{"compound": "single Mo adatom on Ta-substituted Cu(100) (Ta in 1/4 of the top layer)", "method": "r2SCAN+rVV10", "remark": "this method missed its lab check on metal adatoms; a lower site may have been missed; the adatom is metastable, as it's lower once it enters or rearranges the surface; the adatom is partly embedded, or the surface buckles under it; the added element's arrangement is assumed", "ΔE_ads from the free atom (negative = exothermic) [eV]": -4.546}
{"compound": "a single Ru adatom on Ru(0001) with Ti in a quarter of its top layer", "method": "r2SCAN+rVV10", "remark": "this method missed its lab check on metal adatoms; the added element's arrangement is assumed", "ΔE_ads from the free atom (negative = exothermic) [eV]": -5.684}